Calculated properties

compound  space group  system  method  remark  E_surf [J/m²]
BaNi3Ga2(001) surface  P-1  film thickness 13.9 Å  SOGGA  doubtful: it includes the strain energy of another functional's geometry  0.86
Co2PtNi8  C2/m  (001) surface, 5.4 Å film  PET-OMat-S (machine-learned potential)  -  2.60
HfCoSi(100) surface  I4/mmm  film thickness 3.7 Å  r2SCAN+rVV10  -  2.81
Ce3Rh2(10-11) surface  R-3  film thickness 13.4 Å  DFT-PBEsol  -  1.12
IrAl3(001) surface  Cmcm  film thickness 12.7 Å  r2SCAN+rVV10  doubtful: it includes the strain energy of another functional's geometry  2.16
C14 NbCr2(10-10) surface  -  film thickness 8.4 Å  SevenNet-0 (machine-learned potential)  -  2.85
Mg3Y2Co2(100) surface  Cmmm  film thickness 3.7 Å  PET-OMat-S (machine-learned potential)  -  1.05
Pd4Bi3  I4/mmm  (101) surface, 3.5 Å film  MACE-MPA-0 (machine-learned potential)  -  0.70
ThNiAl(10-10) surface  P-62m  film thickness 12.0 Å  DFT-PBEsol  -  1.70
Zr3CAs(110) surface  Cmcm  film thickness 6.6 Å  DFT-PBEsol  -  2.39
FrZnAs  P-6m2  (11-20) surface, 8.5 Å film  r2SCAN+SOC  doubtful: it includes the strain energy of another functional's geometry  0.30
RhAuIn4(101) surface  P4/mmm  film thickness 11.1 Å  DFT-PBEsol  -  0.84
YPt2Pd3(0001) surface  R-3m  film thickness 14.0 Å  PET-OMAD-S (machine-learned potential)  -  1.42
La3InSn3(100) surface  C2/m  film thickness 11.4 Å  DFT-HSE06  doubtful: it includes the strain energy of another functional's geometry  0.72
Hf3Co2Zn3(10-10) surface  P-62m  film thickness 11.6 Å  MACE-MPA-0 (machine-learned potential)  -  2.08
Au6Ag2Zn3  C2/m  (100) surface, 9.2 Å film  vdW-DF2  doubtful: it includes the strain energy of another functional's geometry  0.42
Ni3P  Cmcm  (001) surface, 16.4 Å film  DFT (LDA)  doubtful: it includes the strain energy of another functional's geometry  2.41
BaPdP(11-20) surface  P-6m2  film thickness 4.2 Å  DFT-PBEsol  -  0.92
Cu2Sn3  R-3c  (0001) surface, 7.9 Å film  DFT-PBEsol  -  1.04
Sn3AsTe2  C2/m  (001) surface, 6.6 Å film  DFT (LDA)  doubtful: it includes the strain energy of another functional's geometry  0.47
B2 ScZn(110) surface  Pm-3m  film thickness 9.3 Å  MACE-MPA-0 (machine-learned potential)  -  1.30
AmOCl  P4/nmm  (101) surface, 13.6 Å film  DFT-HSE06  doubtful: it includes the strain energy of another functional's geometry  0.74
CaNiSi2(11-20) surface  P63/mmc  film thickness 7.7 Å  DFT-HSE06  doubtful: it includes the strain energy of another functional's geometry  1.12
fluorite protactinium dioxide(110) surface  -  film thickness 5.7 Å  r2SCAN+SOC  doubtful: it includes the strain energy of another functional's geometry  1.57
AgIn(100) surface  P21/m  film thickness 9.7 Å  HISS  doubtful: it includes the strain energy of another functional's geometry  0.52
K5LiSb2(11-20) surface  R-3m  film thickness 11.9 Å  DFT-HSE06  doubtful: it includes the strain energy of another functional's geometry  0.26
TiNbMo5(100) surface  Fmm2  film thickness 7.9 Å  DFT-r2SCAN  -  3.11
Sc5RhAg4  P4/mmm  (101) surface, 13.0 Å film  vdW-DF3-opt1  doubtful: it includes the strain energy of another functional's geometry  1.59
Pt4Ag(0001) surface  R-3m  film thickness 11.6 Å  DFT-HSE06  doubtful: it includes the strain energy of another functional's geometry  1.73
Sc2S3  Fddd  (001) surface, 10.9 Å film  r2SCAN+D3(BJ)  -  0.77
ZrNiSi(100) surface  Imm2  film thickness 7.8 Å  MS1  doubtful: it includes the strain energy of another functional's geometry  2.29
Ca8PN4  F-43m  (001) surface, 10.5 Å film  PET-OMat-S (machine-learned potential)  -  0.35